Computed values

## Na4Ge2Te5 (P-1)
r2SCAN meta-GGA results
shear modulus: 11 GPa
Young's modulus: 26 GPa

## Ga2CuLi2 (R-3m)
r2SCAN meta-GGA results
shear modulus: 46 GPa
Young's modulus: 111 GPa

## bismuth triborate (C2)
r2SCAN+rVV10 results
shear modulus: 38 GPa
Young's modulus: 92 GPa

## BaZnOTe (P63mc)
r2SCAN+rVV10 results
shear modulus: 25 GPa
Young's modulus: 64 GPa

## Co2DyGe2 (I4/mmm)
r2SCAN meta-GGA results
shear modulus: 74 GPa
Young's modulus: 186 GPa

## GdSbI6 (R3)
r2SCAN+rVV10 results
shear modulus: 7 GPa
Young's modulus: 18 GPa

## HfNdSbO6 (P312)
r2SCAN meta-GGA results
shear modulus: 66 GPa
Young's modulus: 173 GPa

## In31TiP32 (P-43m)
r2SCAN meta-GGA results
shear modulus: 33 GPa
Young's modulus: 85 GPa

## AlFeO3 (R-3)
r2SCAN+U results
shear modulus: 118 GPa
Young's modulus: 303 GPa

## praseodymium zirconate (Fd-3m)
r2SCAN meta-GGA results
shear modulus: 93 GPa
Young's modulus: 236 GPa

## ErRbTe2 (R-3m)
r2SCAN+rVV10 results
shear modulus: 20 GPa
Young's modulus: 50 GPa

## Ir2Tm3Si3 (Cmcm)
r2SCAN meta-GGA results
shear modulus: 60 GPa
Young's modulus: 157 GPa